individual Cu ad-atom on Cu(111) whose topmost layer has one in four atoms replaced by Si by transition-state theory on RPBE with r2SCAN+rVV10's prefactor (remark: not checked against measurements; the added element's arrangement is assumed) => single-path hopping rate in the most favorable direction at 25 °C 1.9e+08 s⁻¹, single-path hopping rate in the most favorable direction at 100 °C 1.3e+09 s⁻¹, single-path hopping rate in the most favorable direction at 250 °C 1.1e+10 s⁻¹, single-path hopping rate in the most favorable direction at 400 °C 3.7e+10 s⁻¹
single B adatom on the Ru(0001) surface by transition-state theory on RPBE with r2SCAN+rVV10's prefactor (remark: the same calculation in r2SCAN+rVV10 missed its lab check on barriers) => single-path hopping rate in the most favorable direction at 25 °C 42000 s⁻¹, single-path hopping rate in the most favorable direction at 100 °C 2e+06 s⁻¹, single-path hopping rate in the most favorable direction at 250 °C 1.7e+08 s⁻¹, single-path hopping rate in the most favorable direction at 400 °C 1.9e+09 s⁻¹
single Ru adatom on the Co(101̄0) surface by transition-state theory on r2SCAN+rVV10 with RPBE's prefactor (remark: this method missed its lab check on barriers; only a scale, as the barrier is under 3 kT) => single-path hopping rate in the most favorable direction at 250 °C 2.1e+11 s⁻¹, single-path hopping rate in the most favorable direction at 400 °C 3.7e+11 s⁻¹
isolated Mo adatom on a pseudomorphic Nb monolayer on W(110) by transition-state theory on r2SCAN+rVV10 (remark: not checked against measurements; the added element's arrangement is assumed) => single-path hopping rate in the most favorable direction at 25 °C 1.1e+07 s⁻¹, single-path hopping rate in the most favorable direction at 100 °C 1.3e+08 s⁻¹, single-path hopping rate in the most favorable direction at 250 °C 2e+09 s⁻¹, single-path hopping rate in the most favorable direction at 400 °C 9.2e+09 s⁻¹